Calculated properties

According to HISS, N-site Ge (Ge_N) in beta-N4Si3 [P63/m] (N site type: 3 × Si at mean 1.73 Å, spin polarization 1 μB at q = +2 and 0 μB at q = +1) (remark: one charge is never the lowest (negative U)) has a generalised configuration coordinate offset ΔQ between the +2 and +1 charge states of 1.34 amu^½ Å and a maximum displacement of any atom between the q = +2 and q = +1 geometries of 0.12 Å.
At the HSE level, an O vacancy near the interface of SiO2 on the polar faces of 4H-SiC (3.4 Å into the amorphous SiO2 from interface 1, the Si face, (0001), of 4H-SiC against SiO2, at a site bonded to 2 Si) (remark: one site in one model; a metastable level; this method missed its lab check; includes rebonding) shows a mass-weighted structural difference between the equilibrium geometries in charge states +2 and +1 of 8.9 amu^½ Å.
At the r²SCAN level, a Co interstitial defect (Co_i) in zinc-blende GeSi (ordered compound, not a random alloy, M_tot(q = +1) = 2 μB, M_tot(q = 0) = 3 μB) shows a generalised configuration coordinate offset ΔQ between the +1 and 0 charge states of 0.33 amu^½ Å and a maximum displacement of any atom between the q = +1 and q = 0 geometries of 0.01 Å.
At the DD-r2SCAN level, interstitial N in 4H-SiC [P63mc] (net spin 1 μB at charge 0 and 0 μB at charge -1, in a metastable form at charge -1) shows a generalised configuration coordinate offset ΔQ between the 0 and -1 charge states of 2.16 amu^½ Å and a maximum displacement of any atom between the q = 0 and q = -1 geometries of 0.38 Å.
According to HISS, an oxygen divacancy (V_O–V_O) in OZn (overall spin moment 1 μB when the defect charge is +3, 0 μB when it is +2) (remark: one charge is never the lowest (negative U); the pair isn't bound at some charges) has a generalised configuration coordinate offset ΔQ between the +3 and +2 charge states of 6.07 amu^½ Å and a maximum displacement of any atom between the q = +3 and q = +2 geometries of 0.45 Å.
According to HSE, interstitial H near the interface of monoclinic HfO2(001) on amorphous SiO2 (0.5 Å into the amorphous SiO2 from interface 1, bonded to 1 O at charge +1, bonded to 2 Hf at charge -1) (remark: one site in one model; its depth differs with its charge; this method missed its lab check; includes rebonding) has a mass-weighted structural difference between the equilibrium geometries in charge states +1 and -1 of 8.0 amu^½ Å.
According to HISS, an O interstitial defect (O_i) in GaN (overall spin moment 1 μB when the defect charge is +1, 0 μB when it is 0) (remark: the same atoms are lower as another defect) has a generalised configuration coordinate offset ΔQ between the +1 and 0 charge states of 3.19 amu^½ Å and a maximum displacement of any atom between the q = +1 and q = 0 geometries of 0.38 Å.
According to HSE, Hf-site Cu (Cu_Hf) in HfO4Zr [Pc] (overall spin moment 1 μB when the defect charge is -2, 0 μB when it is -3) has a generalised configuration coordinate offset ΔQ between the -2 and -3 charge states of 4.50 amu^½ Å and a maximum displacement of any atom between the q = -2 and q = -3 geometries of 0.49 Å.
At the HSE level, missing O atom near the interface of amorphous SiO2 with amorphous InGaZnO4 (z = 0.3 Å into a-SiO2 (z = 0 at interface 1), bonding neighbors: 1 In, 1 Si, 1 Zn) (remark: one site in one model; one charge is only metastable; a nearby site is lower; a lower state of another sort isn't counted; not converged with the cell's size; this method missed its lab check; includes rebonding) shows a mass-weighted structural difference between the equilibrium geometries in charge states +2 and 0 of 14.9 amu^½ Å.
According to HISS, an As–Se defect pair (As_Si–Se_Si) in Si (overall spin moment 0 μB when the defect charge is +1, 1 μB when it is 0) has a generalised configuration coordinate offset ΔQ between the +1 and 0 charge states of 0.72 amu^½ Å and a maximum displacement of any atom between the q = +1 and q = 0 geometries of 0.04 Å.
According to DD-r2SCAN, a vacancy of Ge next to interstitial F in diamond-cubic Ge [Fd-3m] (net spin 1 μB at charge 0 and 2 μB at charge -1) (remark: the spin is unsure) has a generalised configuration coordinate offset ΔQ between the 0 and -1 charge states of 2.72 amu^½ Å and a maximum displacement of any atom between the q = 0 and q = -1 geometries of 0.12 Å.
At the HISS level, Zr-site In (In_Zr) in monoclinic O2Zr (overall spin moment 1 μB when the defect charge is 0, 0 μB when it is -1) (remark: the same atoms are lower as another defect) shows a generalised configuration coordinate offset ΔQ between the 0 and -1 charge states of 2.87 amu^½ Å and a maximum displacement of any atom between the q = 0 and q = -1 geometries of 0.18 Å.
At the HSE level, interstitial Ga (Ga_i) in GaInO4Zn [P2/m] (ordered cations, spin moment of 0 μB in the +3 charge state and 1 μB in the +2 charge state, with the +3 state in a metastable geometry) (remark: the same atoms are lower as another defect; one charge is never the lowest (negative U)) shows a generalised configuration coordinate offset ΔQ between the +3 and +2 charge states of 2.34 amu^½ Å and a maximum displacement of any atom between the q = +3 and q = +2 geometries of 0.19 Å.
According to HISS, interstitial Fe in alpha-quartz SiO2 [P3221] (net spin 3 μB at charge -1 and 2 μB at charge -2, in a metastable form at charge -2) has a generalised configuration coordinate offset ΔQ between the -1 and -2 charge states of 12.28 amu^½ Å and a maximum displacement of any atom between the q = -1 and q = -2 geometries of 0.85 Å.
At the DD-r2SCAN level, a Ta interstitial defect (Ta_i) in baddeleyite-type HfO2 (overall spin moment 1 μB when the defect charge is +2, 0 μB when it is +1) shows a generalised configuration coordinate offset ΔQ between the +2 and +1 charge states of 2.53 amu^½ Å and a maximum displacement of any atom between the q = +2 and q = +1 geometries of 0.13 Å.
According to HSE, a C interstitial defect (C_i) in alpha-Al2O3 [R-3c] (overall spin moment 1 μB when the defect charge is -1, 0 μB when it is -2) has a generalised configuration coordinate offset ΔQ between the -1 and -2 charge states of 2.74 amu^½ Å and a maximum displacement of any atom between the q = -1 and q = -2 geometries of 0.35 Å.
According to HSE, an O vacancy near the interface of SiO2 on Si(001) (model 2) (5.2 Å into the amorphous SiO2 from interface 1, at a site bonded to 2 Si) (remark: one site in one model; one charge is only metastable; this method missed its lab check; includes rebonding) has a mass-weighted structural difference between the equilibrium geometries in charge states +1 and 0 of 12.1 amu^½ Å.
According to r²SCAN, O-site Te (Te_O) in β-Ga2O3 (O site with 3 Ga ligands, mean bond length 1.91 Å, net spin moment 0 μB when the charge is +6 and 1 μB when it is +5, metastable geometry at charge +6) (remark: it has rearranged away from the named sites; the same atoms are lower as another defect; one charge is never the lowest (negative U); an unsure charge correction) has a generalised configuration coordinate offset ΔQ between the +6 and +5 charge states of 3.69 amu^½ Å and a maximum displacement of any atom between the q = +6 and q = +5 geometries of 0.43 Å.
At the HSE level, an In-on-As antisite defect (In_As) in CuAu-I ordered As2GaIn (overall spin moment 1 μB when the defect charge is +1, 0 μB when it is 0) shows a generalised configuration coordinate offset ΔQ between the +1 and 0 charge states of 4.84 amu^½ Å and a maximum displacement of any atom between the q = +1 and q = 0 geometries of 0.24 Å.
According to HSE, a Hg substitutional (Hg_C) in diamond (C) (overall spin moment 2 μB when the defect charge is 0, 1 μB when it is -1) (remark: the spin is unsure) has a generalised configuration coordinate offset ΔQ between the 0 and -1 charge states of 0.90 amu^½ Å and a maximum displacement of any atom between the q = 0 and q = -1 geometries of 0.05 Å.
According to HSE, an O vacancy near the interface of amorphous Al2O3 on β-Ga2O3(-201) (2.6 Å into the amorphous Al2O3 from interface 2, at a site bonded to 3 Al) (remark: one site in one model; includes a wider rearrangement of the stack; not converged with the cell's size; a lower structure may be missing; this method missed its lab check; includes rebonding) has a mass-weighted structural difference between the equilibrium geometries in charge states +2 and 0 of 13.0 amu^½ Å.
According to DD-r2SCAN, an O vacancy (V_O) in sinoite (N2OSi2) (overall spin moment 1 μB when the defect charge is -1, 0 μB when it is -2) has a generalised configuration coordinate offset ΔQ between the -1 and -2 charge states of 2.53 amu^½ Å and a maximum displacement of any atom between the q = -1 and q = -2 geometries of 0.29 Å.
According to HSE, an O vacancy (V_O) in hexagonal La2O3 [P-3m1] (O site with 4 La ligands, mean bond length 2.39 Å, net spin moment 1 μB when the charge is -1 and 2 μB when it is -2, metastable geometry at charge -1) (remark: one charge is never the lowest (negative U); the spin is unsure) has a generalised configuration coordinate offset ΔQ between the -1 and -2 charge states of 2.81 amu^½ Å and a maximum displacement of any atom between the q = -1 and q = -2 geometries of 0.19 Å.
According to HSE, a Ga vacancy near the interface of Al2O3 on GaN(0001) (1.6 Å deep in GaN from interface 2, the N-polar (000-1) face of GaN in contact with Al2O3, 4-fold N coordinated) (remark: one site in one model; the defect moves or rebonds away from this site; this method missed its lab check; includes rebonding) has a mass-weighted structural difference between the equilibrium geometries in charge states +2 and -1 of 11.6 amu^½ Å.